Calculated properties

CaSnPbCl₆ (space group P312) by PBE → computed lowest direct bandgap 2.963 eV
Fe6CoPt (space group P4/mmm), +3% biaxial strain in the (001) plane by PBE → near-Fermi-level density of states (DOS, window half-width ≈ 0.2 eV) 0.591 states/eV per atom, spin polarization near the Fermi level -42.40 %, highest spin moment of any atom 2.754 μB